| compound | space group | system | functional | remark | result | experiment |
|---|---|---|---|---|---|---|
| Lu6FeV5O24 | I-4m2 | - | r2SCAN+U | - | K_0 148 GPa | - |
| Ru3BiSb5 | P21, monoclinic | (100) face | RPBE | - | H adsorption energy (RPBE) -0.15 eV | - |
| Pt3Sn5 | I4/m, tetragonal | - | DFT-r2SCAN | - | V/N 21.9 A^3/atom | - |
| TaSbO5 | P21/c, monoclinic | (101) face | DFT-r2SCAN | - | surface energy per unit area 1.36 J/m2 | - |
| MgIn14TcO24 | P1 | - | DFT-r2SCAN | the magnetic order is undecided | magnetic moment per atom 0.07 μB per atom | - |
| ScHf2In2N2 | P-3m1, trigonal | non-spin-polarized | DFT-r2SCAN | - | G 81.6 GPa; Young's modulus of elasticity 205 GPa | - |
| Cu2HfI6 | P1, triclinic | (110) face | r2SCAN+D4 | - | surface energy per unit area 0.17 J/m2 | - |
| HfCo3 | Pm-3m | - | DFT-r2SCAN | - | maximum on-site magnetic moment 1.21 μB; spontaneous magnetization 0.64 T; modulus of the electron spin polarization P(E_F) 94 % | HfCo3 (C15, Fd-3m): saturation moment per atom 0.09 μB |